Computed values

single adatom of W on Cu(111) with one quarter of its top-layer sites taken by Ti
functional: RPBE
remark: the same calculation in r2SCAN+rVV10 missed its lab check on metal adatoms; the adatom is metastable, as it's lower once it enters or rearranges the surface; the added element's arrangement is assumed
adsorption energy from the free atom (negative if bound): -3.542 eV